DFT results

According to HSE06 hybrid DFT, interstitial oxygen in low-density amorphous InGaZnO4 (4.75 g/cm³) (at a site where it rests at charge 0 as a peroxide ion, with O bonded to Zn at 1.95 Å, In at 2.15 Å, and O bonded to Zn at 2.12 Å, In at 2.29 Å, In at 2.31 Å) (remark: a learned potential made the glass; not checked against measurements, and a related check on crystals missed; a single hole may be bound too weakly; one site in one model) has an E_CBM - E(1-/0) of 0.90 eV, an E_CBM - E(2-/1-) of 1.22 eV, an E(1-/0) - E_VBM of 1.79 eV and an E(2-/1-) - E_VBM of 1.47 eV.